DFT results

crystal  space group  system  functional  remark  result
scandium sulfide (Sc2S3)  Fddd  Sc-site Ga (site 2 of 2), substituted fraction x = 1/16  SevenNet-l3i5 (machine-learned potential)  -  substitution energy E_sub 4.0 eV
Sc3PdGa5 intermetallic  P-62m  -  PET-MAD-S 1.6 (machine-learned potential)  -  polycrystalline shear modulus in the Voigt-Reuss-Hill approximation 59.93 GPa; Young's modulus (Voigt–Reuss–Hill average) 148.4 GPa; C11 159.1 GPa; C12 49.21 GPa; C13 65.39 GPa; C33 174.4 GPa
Ge5 Te6  C2/m  Ge-site Sb (site 2 of 3), substituted fraction x = 1/15  r2SCAN meta-GGA  doubtful: it includes the strain energy of another functional's geometry  substitution energy E_sub -0.2 eV
Sc4PBi3  Cmmm  -  r2SCAN meta-GGA  -  DOS within ~0.4 eV of EF 0.228 states/eV per atom
2H-MoS2  -  Mo-site Li, substituted fraction x = 1/8  rVV10  doubtful  substitution energy E_sub 3.9 eV
La8 P3 Se5  R-3m  -  rMS-RPBEl  -  DOS within ~0.4 eV of EF 0.423 states/eV per atom
palladium platinum nickel germanide (Pd3Pt2NiGe3)  Pm  Pt-site Ir (4-fold site), substituted fraction x = 1/8  MACE-MPA-0 (machine-learned potential)  -  substitution energy E_sub 0.6 eV
rubidium zinc oxide (Rb2Zn3O4)  C2/c  neutral O vacancy (site 1 of 2), cell size N_atoms = 36  DFT (PBEsol)  -  calculated largest spacing between adjacent energy levels near the Fermi level 1.612 eV; calculated occupied-unoccupied gap 1.612 eV
vanadium nickel silicide (VNiSi)  P3m1  Si-site Ge (next to 4 Ni), substituted fraction x = 1/12  DFT (PBEsol)  -  DOS within ~0.4 eV of EF 0.763 states/eV per atom; spin polarization near EF -2.45 %; total spin moment ms of the cell 3.466 Bohr magnetons; largest local spin magnetic moment μ_spin 0.454 Bohr magnetons
N4 Si2 Sn1  Pm  Si-site Cr (site 3 of 4), substituted fraction x = 1/8  PET-OMat-S (machine-learned potential)  -  substitution energy E_sub 2.8 eV
strontium nickel copper silicide (Sr2NiCu3Si2)  P3m1  neutral B in an interstitial position, cell size N_atoms = 32  r2SCAN meta-GGA  -  DOS within ~0.4 eV of EF 0.360 states/eV per atom
ThSi2-type YSi2  I41/amd  Sc substituting for Y, 1 in 10  N12  -  DOS within ~0.4 eV of EF 0.438 states/eV per atom
Pd2Ge  P31m  Al substituting for Ge (site 2 of 2), 1 in 9  DFT (PBEsol)  -  DOS within ~0.4 eV of EF 0.260 states/eV per atom
Pd2CuAl  I4/mmm  (100) surface, 6.0 Å film  HSE06 hybrid DFT  doubtful  DOS within ~0.2 eV of EF 0.177 states/eV per atom
Pt3PdTe8  C2/m  S substituting for Te (site 1 of 3), 1 in 24  rev-vdW-DF2  -  DOS within ~0.4 eV of EF 0.400 states/eV per atom
Cl7 Nb3 Te1  -  atomically thin sheet  DFT (PBEsol)  doubtful  valence band maximum below the vacuum level 5.4 eV
osmium ruthenium phosphide (OsRuP4)  P2/m  (110) surface, t_film = 5.0 Å  HSEsol+SOC  doubtful: it includes the strain energy of another functional's geometry  surface formation energy 1.3 J/m^2
FrNa2Bi  Pmmn  (010) surface, 7.6 Å film  HSE06 hybrid DFT  doubtful: this k-mesh is coarse for a metal  valence band maximum below the vacuum level 2.9 eV
yttrium aluminum oxide (YAlO3)  Pnma  Y-site Ta, substituted fraction x = 1/8  HSE06 hybrid DFT  doubtful  largest local spin magnetic moment μ_spin 1.121 Bohr magnetons
hafnium titanium niobium nitride (Hf2Ti4NbN7)  I4mm  -  TM  -  DOS within ~0.4 eV of EF 0.411 states/eV per atom
C11b Cr2Al  I4/mmm  -  HSE06 hybrid DFT  -  DOS within ~0.4 eV of EF 0.487 states/eV per atom
Ag1 F1 O1  C2/m  (010) surface, t_film = 9.6 Å  r2SCAN-L  doubtful: it includes the strain energy of another functional's geometry  surface formation energy 0.1 J/m^2
potassium yttrium indium iodide (KYIn2I6)  R3  neutral Y-on-In antisite (site 1 of 2), cell size N_atoms = 30  DFT (PBEsol)  -  total spin moment ms of the cell 2 Bohr magnetons; largest local spin magnetic moment μ_spin 0.472 Bohr magnetons
La2Ni3Zn5 intermetallic  P-4m2  neutral Ni vacancy (4-fold site), pure-element reservoirs, 30-atom supercell  MS-PBEl  doubtful: it includes the strain energy of another functional's geometry  E_form 0.9 eV
ordered PbS0.5Se0.25Te0.25  R-3m  neutral Pb-on-Te antisite, pure-element reservoirs, 32-atom supercell  DFT-LDA  doubtful: it includes the strain energy of another functional's geometry  E_form 2.2 eV
CoNi3Cu2 intermetallic  P4mm  -  DFT-LDA  -  DOS within ~0.2 eV of EF 1.216 states/eV per atom; spin polarization near EF -64.26 %; largest local spin magnetic moment μ_spin 1.597 Bohr magnetons
TaCo2In intermetallic  Fm-3m  -  PET-OMat-S (machine-learned potential)  -  formation enthalpy -0.1 eV/atom
strontium niobium oxide (Sr6NbO8)  Fm-3m  -  DFT (PBEsol)  -  DOS within ~0.4 eV of EF 0.388 states/eV per atom
potassium palladium sulfide (K2PdS2)  Cmc21  -  r2SCAN+SOC  doubtful: it includes the strain energy of another functional's geometry  formation enthalpy -1.1 eV/atom
ordered LiIn0.5Ga0.5S2  I-4  -  HSE06 hybrid DFT  -  directionally averaged hole effective mass (harmonic mean) 0.688 m₀
Hf3TiS3Se5  Pm  sheet, 2 layers  HSE06+D3(BJ)  -  electron band mass 0.41 m₀
Ga1 Ge1 Se1  R-3m  -  SCAN+rVV10  -  directionally averaged hole effective mass (harmonic mean) 0.178 m₀